Calculated properties

Task: estimate the r2SCAN+rVV10 result for the (310) monoclinic TeSe2 surface (space group C2).
Answer: surface energy 0.26 J/m2

Task: estimate the r²SCAN result for the (211) surface of Zr6In2N (space group Fm-3m).
Answer: surface energy 1.72 J/m2

Q: What does r²SCAN give for the (0001) rhombohedral La3O4 surface (space group R-3m)?
A: The surface energy is 0.59 J/m2.

Task: estimate the r²SCAN result for the (11-1) surface of NaCuTiO3 (space group C2/m).
Answer: surface energy 0.51 J/m2